Computed values

LiAu3Sn4 [P63mc] (r2SCAN structure) was studied in DFT-PBEsol, where its ballistic conductance per unit area across the (0001) plane equals 0.260 ×10¹⁵ S/m², its ballistic conductance per unit area across the (10-10) plane equals 0.411 ×10¹⁵ S/m², its ballistic conductance per unit area across the (11-20) plane equals 0.417 ×10¹⁵ S/m² and its ballistic conductance per unit area across the (10-11) plane equals 0.412 ×10¹⁵ S/m². Within RPBE//r²SCAN+rVV10, the reaction HfH* + Cl* + H2(g) → HfH2* + HCl(g) at a top Hf atom (originally bonded to 4 O and 3 Cl) on surface-chlorinated monoclinic HfO₂(-111) (Cl coverage: 9.2 atoms/nm²) (1.31 nm² slab cell) (remark: not checked against measurements; includes the strain of a crowded layer; may include a rearrangement of the surface) is found to have a reaction energy of the ligand's uptake of -0.65 eV. Within ωB97M-V//ωB97X-D3(BJ), the gas-phase dissociative ionization e⁻ + GeH3(NEt2) → GeH2(NEt2) + H⁺ + 2 e⁻ (remark: not checked against measurements) is found to have a thermodynamic threshold energy at 0 K of 16.78 eV. Within r²SCAN-D4/SMD//B3LYP-D4 with no outer waters, ligand exchange between [WO₃(OH)]⁻ and H₂O₂ yielding [WO₂(O₂)(OH)]⁻ and H₂O in aqueous solution (ligand, in any protonation state: peroxide) (remark: not checked against measurements, and ωB97M-V/SMD's mean absolute error on binding constants is 8.1 log units) is found to have a log K at 25 °C of 6.0. 1/2[1-11](110) slip in Sn [I4₁/amd] was studied in LDA on r²SCAN geometries (remark: not checked against measurements), where its unstable stacking fault energy γ_usf with relaxation only normal to the slip plane equals 597 mJ/m². Within r²SCAN+rVV10, a rearranged form of amorphous Al2O3 with OH, after adsorbing 7.2 HF per nm² (1.11 nm² cell) (remark: a rebuilt layer, which a real surface needn't reach; one patch of a glass that a learned potential made) is found to have a mean net atomic charge (Bader) of added H with 1 O neighbours of 0.63 e and a mean H-O bond length for added H bonded to 1 O of 0.977 Å. an isolated pair of neutral Mg and Xe atoms (lowest electronic state found) was studied in scalar-relativistic r²SCAN, where its excitation energy from the lowest to the next electron configuration found at 0.9 Å equals 0.24 eV, its excitation energy from the lowest to the next electron configuration found at 1 Å equals 0.35 eV, its excitation energy from the lowest to the next electron configuration found at 1.1 Å equals 0.52 eV, its excitation energy from the lowest to the next electron configuration found at 1.2 Å equals 0.71 eV and its excitation energy from the lowest to the next electron configuration found at 1.3 Å equals 0.88 eV. interstitial B at the coincidence interface of Si-terminated CoSi2(111) with β-Si3N4(0001) (1 solute per 0.49 nm², 4:1 surface unit cell match, twist angle 0°, Si₃N₄ strain -1.2% and -1.2%) was studied in DFT-PBEsol (remark: not checked against measurements; an idealized interface, with no sites tried inside the Si3N4), where its ground-state-site segregation energy from an interstitial site in bulk CoSi₂ (negative if energetically favourable) equals -1.20 eV. Within r²SCAN+rVV10//rev-vdW-DF2, H transfer to the surface (Si₂H₆* → SiH₃SiH₂* + H*) on the Si-terminated (112) slab of tetragonal MoSi₂ with a preadsorbed O layer of 12.1 atoms nm⁻² (slab cell with a surface area of 1.24 nm²) (remark: the same calculation in rev-vdW-DF2 missed its lab check on clean surfaces' barriers; the layer has a lower arrangement that the search missed; the surface itself rearranges; may include a further rebuilding of the surface; it binds differently on the clean surface) is found to have a coverage-induced shift of the transition-state energy from its clean-surface value, both relative to the gas phase of 0.44 eV. Within r²SCAN with HSE06 band edges + a polaron self-interaction correction, H_O in rutile TiO₂ [P4₂/mnm] (remark: the host's gap is unsure; this method missed its lab check) is found to have a (+/0) CTL above the VBM of 3.20 eV and a donor ionization energy (+/0) of 0.18 eV. Experimentally, TiO2 (phase not stated) has a defect level below the conduction band of 20 meV (for H, shallow donor). Tricarbonyl(trimethylenemethane)ruthenium adsorbed on a full inhibitor layer of butylphosphonic acid (bound by BuPO3H2 + OH* → PC4H10O3* + H2O; 5.6 per nm²), less one molecule per cell, on Cu2O(100) with 5.6 bridging OH per nm² (a model of copper's native oxide) (1.43 nm² cell) was studied in transition-state theory on optB88-vdW//r²SCAN+rVV10 (remark: not checked against measurements; the reference layer relaxed to a lower form; with estimated vibrations), where its Arrhenius desorption activation energy of the intact molecule at 250 °C equals 0.71 eV, its decadic logarithm of the molecular desorption rate constant in s⁻¹ at 150 °C equals 9.0, its decadic logarithm of the molecular desorption rate constant in s⁻¹ at 250 °C equals 10.7 and its decadic logarithm of the molecular desorption rate constant in s⁻¹ at 350 °C equals 11.8. Within r²SCAN-D4//ωB97X-D3(BJ), the gas-phase dissociative ionization e⁻ + CH2(SiCl3)2 → SiCl3CHSiCl3⁺ (rearranged) + H + 2 e⁻ (parent molecule: bis(trichlorosilyl)methane) (remark: not checked against measurements) is found to have a thermodynamic threshold energy at 0 K of 12.87 eV. Within DFT-PBEsol, Ti [P6₃/mmc] (under uniaxial tension along [0001], all other stress components relaxed) (remark: the same calculation in r2SCAN missed its lab check; in r2SCAN the structure is unstable, or nearly so, even before it's strained; another distortion may set in much earlier; sensitive to the electronic smearing; earlier instabilities weren't tested) is found to have an ideal tensile strength (ITS, first local maximum in true stress) of 25.8 GPa. Within DFT-r2SCAN, S1 Ta6 [P-1] (r2SCAN-relaxed structure, a < c < b) is found to have a product of bulk resistivity and electron mean free path ρ0λ (constant λ, conductivity averaged over directions) of 31.1 ×10⁻¹⁶ Ω m². Within scalar-relativistic r²SCAN, the isolated neutral Rb–Te diatomic system (lowest-lying state found, unrestricted orbitals) is found to have a number of spin-up minus spin-down electrons with the atoms 0.3 Å apart of 3, a number of spin-up minus spin-down electrons with the atoms 0.35 Å apart of 3, a number of spin-up minus spin-down electrons with the atoms 0.4 Å apart of 1, a number of spin-up minus spin-down electrons with the atoms 0.45 Å apart of 3, a number of spin-up minus spin-down electrons with the atoms 0.5 Å apart of 7 and a number of spin-up minus spin-down electrons with the atoms 0.6 Å apart of 3. The etch step (*Si)3Si(CH3) + HF(g) + HF(g) → (*Si)2SiF(CH3) + *SiH + HF(g) (HF breaking the Si-Si back bond, with a second HF as the proton's relay) on Si(111):CH₃ (one CH₃ bound to each first-layer Si) (A_cell = 1.15 nm²) was studied in HSE06-D3(BJ)//r²SCAN+rVV10 with a CCSD(T) cluster correction (remark: r2SCAN+rVV10 missed its lab check on barriers), where its activation barrier relative to the adsorbed reactants equals 2.16 eV, its transition-state energy relative to the separated reactants equals 1.75 eV, its backward activation energy Ea,b (adsorbed products as reference) equals 1.77 eV and its overall activation energy (maximum energy rise from any state to any later state, desorption included) equals 2.16 eV. An O atom (bonded to 1 In, 1 Ga and 1 Zn; 3.10 Å from the defect) at interstitial H (charge +1; as a hydroxyl; nearest metals Zn at 2.5 Å, Zn at 2.5 Å, In at 2.8 Å, Zn at 3.4 Å and In at 3.5 Å) in reduced-density amorphous InGaZnO₄ (ρ = 5.53 g cm⁻³) was studied in LAK on r²SCAN geometries (remark: such values missed their lab check; a learned potential made the glass), where its ¹⁷O quadrupolar coupling constant C_Q equals 4.15 MHz. Within HSE06-D3//r²SCAN+rVV10, MoOCl4 adsorbed on amorphous SiO2 with 2.1 OSiMe3 and 2.1 OH per nm² (coverage 0.69 per nm², intact) (remark: not checked against measurements; one small patch, and a learned potential made the glass; the surface is metastable, as it has a lower form) is found to have a binding energy to the surface (negative if bound) of -0.78 eV. The initial uptake of HfCl4 after the inhibitor benzaldehyde (100 Pa; a layer with a one-molecule gap in each cell wherever it stays) on bare W(110) versus amorphous Si3N4 with 4.3 NH2 and 4.3 NH per nm² (precursor at 10 Pa) was studied in transition-state theory on optB88-vdW//r²SCAN+rVV10 (no better than guessing on published processes) (remark: r2SCAN+rVV10 missed its lab check on sticking probabilities; first steps on ideal surfaces, not a film's selectivity; one patch of a glass that a learned potential made; the slab has a lower form; this approach missed its lab check on selectivity; uptake on Si3N4 may be too high; uptake on W(110) may be too high), where its log10 of the uptake rate ratio of W(110) to Si₃N₄ at 150 °C equals 0.0, its log10 of the uptake rate ratio of W(110) to Si₃N₄ at 250 °C equals 0.0 and its log10 of the uptake rate ratio of W(110) to Si₃N₄ at 350 °C equals 0.0. polar orthorhombic (Pca21) Hf0.5Zr0.5O2 with S on 6.25% of the anion sites (unstressed, one Hf₁₆Zr₁₆O₆₀S₄ special quasi-random structure, single-domain, long axis labelled 1, positive 3 along the polarization relative to the fluorite parent phase) was studied in DFT-PBEsol (remark: not checked against measurements), where its stiffness coefficient C11 equals 371 GPa, its stiffness coefficient C22 equals 345 GPa, its stiffness coefficient C33 equals 305 GPa, its stiffness coefficient C23 equals 123 GPa, its stiffness coefficient C13 equals 114 GPa and its stiffness coefficient C12 equals 157 GPa. gaseous PH2(OtBu) (name: (tert-butoxy)phosphine) was studied in CCSD(T)//ωB97X-D3(BJ) (remark: not checked against measurements), where its ionization energy without geometry relaxation equals 9.52 eV and its IP_ad equals 8.43 eV. the gas-phase reaction ReI(CO)5 → Re(CO)5 + I was studied in ωB97M-V//PBE0-D3(BJ), where its bond dissociation enthalpy at 298 K equals 256.4 kJ/mol, its Gibbs free energy of reaction at 298 K and 1 bar equals 215 kJ/mol, its Gibbs free energy of reaction at 500 K and 1 bar equals 186 kJ/mol and its Gibbs free energy of reaction at 700 K and 1 bar equals 156 kJ/mol. the N dopant at the O site of amorphous In-Ga-O with cation ratio In:Ga = 1:1 (in place of an O atom that had two Ga neighbors at 1.84 and 1.84 Å and one In neighbor at 2.18 Å) was studied in HSE06 (relaxed in HSE06) (remark: a learned potential made the glass; not checked against measurements, and a related check on crystals missed; one site in one model; includes a lasting rearrangement of the glass), where its donor ionization energy (+/0) equals 0.39 eV, its (+/−) CTL above the VBM equals 2.43 eV and its (+/0) CTL above the VBM equals 2.45 eV. oxygen interstitial (O_i) in amorphous In-Zn oxide with In:Zn = 1:1 (site hosting a peroxide anion at net defect charge 0, cation–O distances 2.02 Å (Zn) and 2.24 Å (In) for one atom, 2.19 and 2.32 Å (both In) for the other) was studied in DFT-r2SCAN (remark: a learned potential made the glass; not checked against measurements, and a related check on crystals missed; one site in one model; includes a lasting rearrangement of the glass), where its (0/2−) CTL above the VBM equals 0.56 eV. Within DFT-r2SCAN, a-InGaZnO (In:Ga:Zn = 2:3:1) with one O atom replaced by N (where the host O atom was bonded to Ga at 1.88 and 2.02 Å, to Zn at 2.12 Å and to In at 2.22 Å) (remark: a learned potential made the glass; not checked against measurements, and a related check on crystals missed; a single hole may be bound too weakly; one site in one model) is found to have a donor ionization energy (+/0) of 1.21 eV, a (0/−) CTL below the CBM of 1.05 eV, a (+/0) CTL above the VBM of 0.39 eV and an acceptor ionization energy (0/−) of 0.54 eV. Within r²SCAN+rVV10, the reaction SiH3CH3(g) → SiH2CH3* + H* (dissociative adsorption) at the two atoms of one dimer (bare Ge and bare Ge) on clean (2×1)-reconstructed Si₀.₇₅Ge₀.₂₅(001) under −1.0% epitaxial strain, matched to Si (in-plane supercell area 2.36 nm²) (remark: one random arrangement of the alloy) is found to have a R(Si-Ge) in the transition-state geometry, new bond of 2.73 Å, a R(H-Ge) in the transition-state geometry, new bond of 1.63 Å, a R(Si-H) in the transition-state geometry, bond broken of 1.85 Å and a lower bound on ν‡ (imaginary mode, absolute value) of 281 cm⁻¹. Within ωB97M-V//ωB97X-D3(BJ), the gas-phase dissociation NbCl4⁺ → NbCl3 + Cl⁺ (remark: not checked against measurements) is found to have a dissociation energy (T = 0 K) of 9.12 eV. Within ωB97X-D3(BJ), gaseous Ga(CH3O)(CH3)2 is found to have a dipole moment of 1.68 D. Within transition-state theory on r²SCAN+rVV10 (no better than guessing on published processes), the initial uptake of RuO4 after the inhibitor 2,2,6,6-tetramethyl-3,5-heptanedione (enol) (100 Pa; a full layer wherever it stays) on Ru(0001) (clean) vs. a-SiO₂ (4.1 OH nm⁻²) (partial pressure of the precursor: 10 Pa) (remark: this method missed its lab check on sticking probabilities; first steps on ideal surfaces, not a film's selectivity; one patch of a glass that a learned potential made; the slab has a lower form; this approach missed its lab check on selectivity; uptake on Ru(0001) is rough; uptake on SiO2 may be too low) is found to have a log10 of the uptake rate ratio of Ru(0001) to SiO₂ at 250 °C of 5.8. Within r²SCAN-D4/SMD//B3LYP-D4, the splitting of the Si–O linkage of Si(OSiH₃)₂(NH₂)-OSiH₃ (a molecular model of silicon oxynitride) by a molecule of HF in aqueous media (explicit solvation by 3 further H2O, 1 mol dm⁻³ etchant, by an associative mechanism) (remark: this method missed its lab check; probably overstates the barrier, as another protonated group would leave first) is found to have a free energy of activation ΔG_act (25 °C, max. rise from reactants or any prior minimum) of 33.2 kJ/mol and a log10 of the Eyring rate constant per bond (s⁻¹) at 25 °C and 1 M etchant of 7.0. the reactant complex of the gas-phase abstraction Ni(EtCp)2 + H → Ni(cyclo[C(CHCH3)CHCHCHCH])(EtCp) + H2 (2S+1 = 2) was studied in ωB97X-D3(BJ), where its entropy relative to the separated reactants at 298 K and 1 bar equals -115.1 J/(mol K), its length of the extra nickel-hydrogen bond connecting the two reaction partners equals 1.43 Å, its bond order (Mayer) of the additional Ni···H bonding interaction between the reactants equals 0.88, its sum of Hirshfeld charges on the atoms of the first reactant equals 0.03 e and its net unpaired spin population on the atoms from the first reactant equals 1.04. Within HSE06 on r²SCAN geometries, SnO2 (P42/mnm) with Si on 6.25% of the Sn sites (1.7×10²¹ cm⁻³) (periodic array of neutral dopants, at the undoped r2SCAN lattice, no spin-orbit coupling) (remark: this method missed its lab check) is found to have a calculated doping-induced change in the separation of the host-like conduction and valence band edges of -0.263 eV.